Computed values

C2H10As2N2O4 (space group No. 15), hydrogen-site vacancy, site 8f at 0.15 0.19 0.95 by r2SCAN+rVV10 with HSE06 band edges => number of unpaired spins in charge state +1 0.00, number of unpaired spins in charge state 0 1, number of unpaired spins in charge state -1 0.00
h-BN, calcium on the boron site by r2SCAN+rVV10 with HSE06 band edges => number of unpaired spins in charge state +1 2, number of unpaired spins in charge state 0 1, number of unpaired spins in charge state -1 0.00
strontium palladium oxide SrPd3O4 (space group No. 223), neutral strontium-site vacancy, Sr-rich by DFT (r2SCAN) => energy of formation 7.28 eV
ordered Mg0.8Hg0.2S (space group No. 160), fluorine on the sulfur site, site 3a at 0 0 0.95, in the growth that favours it most by r2SCAN with HSE06 band edges (remark: further charges may be stable) => E_f(q = +1, E_F = E_VBM) 0.32 eV, E_f(q = -1, E_F = E_VBM) 2.80 eV
La3SnN2 (space group Pmmn), (010) surface, ending in LaSn over N by r2SCAN+rVV10 => work function Φ 4.12 eV
L12 TiAl3 (110), TiAl-terminated, with 2 Al beneath and, on the other side, terminated by 2 Al, with TiAl beneath by DFT (r2SCAN) => avg. surface energy γ_s 1.61 J m⁻², mean direction-averaged surface stress (tensile positive) 2.1 N/m
ordered Mg0.5Zn0.5Ir2Ga (101) (space group No. 123), terminated by half a layer of Ir, with 2 Ga beneath and, on the other side, terminated by half a layer of Ir, with MgZn beneath by DFT (r2SCAN) => avg. surface energy γ_s 2.40 J m⁻², mean direction-averaged surface stress (tensile positive) 2.6 N/m
Bi2Si3O9 (space group P63/m) by DFT (r2SCAN) => distance to the convex hull 3 meV/atom, E_coh 5.60 eV atom⁻¹, mass density 5.56 g/cm3, ΔE_f with SOC -2.375 eV atom⁻¹